Calculated properties

## hexagonal CoTiSn (P63/mmc)
PET-OMat-S (machine-learned potential) results
G_VRH: 39.97 GPa
Young's modulus (Voigt–Reuss–Hill average): 108.8 GPa
Hill-averaged Poisson ratio: 0.361
polycrystalline longitudinal elastic wave velocity vl: 4.803 km/s
shear sound speed (polycrystalline): 2.242 km/s
elastic Debye temperature θD: 300.2 K

## monoclinic Ru3AuAlB7 (Pm)
PET-MAD-S 1.6 (machine-learned potential) results
G_VRH: 54.21 GPa
Young's modulus (Voigt–Reuss–Hill average): 142.2 GPa